Calculated properties

* In₈Ag (I4/mmm): r2SCAN+SOC formation energy 0.0 eV/atom
* MoPt3 (I4/mmm): mBEEF computed band gap 0.0 eV
* SnPb₄Se₃TeS (Pm): DFT (r2SCAN) (remark: doubtful: it includes the strain energy of another functional's geometry) formation energy -0.6 eV/atom
* ordered Mg₀.₇₅Zn₀.₂₅O (P4/nmm): PBEsol+D3(BJ) computed smallest direct gap 3.516 eV
* ZnAgAu₂ (R-3m), (10-10) surface, 8.4 Å thick film: hybrid DFT (HSE06) (remark: doubtful: it includes the strain energy of another functional's geometry) surface energy 0.8 J/m2
* Zn₃Cu₂Au₄ (C2/m), (001) surface, 17.7 Å thick film: DFT (r2SCAN) density of states within about 0.2 eV of the Fermi level 0.278 states/eV per atom
* Hf₃C₂N (P-3m1), (10-10) surface, 8.4 Å thick film: hybrid DFT (HSE06) density of states within about 0.2 eV of the Fermi level 0.386 states/eV per atom
* Ga5P2AsSb2 (Imm2), (010) surface, 8.1 Å film: DFT (PBEsol) surface energy 0.6 J/m2